According to harmonic transition-state theory on rev-vdW-DF2, the reaction RuCl4* + Si* → RuCl3* + SiCl* on the Ru(0001) surface (remark: this method missed its lab check on barriers; close to its periodic image, so may depend on the cell's size) has a 200 °C forward rate constant per site at unit coverages, log10(k/s⁻¹) of 4.0, a 300 °C forward rate constant per site at unit coverages, log10(k/s⁻¹) of 5.7, a 400 °C forward rate constant per site at unit coverages, log10(k/s⁻¹) of 6.9 and a 300 °C reverse rate constant per site at unit coverages, log10(k/s⁻¹) of 6.5. At the harmonic transition-state theory on optB88-vdW//rev-vdW-DF2 level, MoI<sub>3</sub>(a) → MoI<sub>2</sub>(a) + I(a) on the Mo(321) facet (remark: the same calculation in rev-vdW-DF2 missed its lab check on barriers; a bond is so stretched that an adsorbate may be little more than its pieces) shows a log10 k<sub>fwd</sub> (s⁻¹) at 200 °C of 11.5, a log10 k<sub>fwd</sub> (s⁻¹) at 300 °C of 11.6 and a log10 k<sub>fwd</sub> (s⁻¹) at 400 °C of 11.7.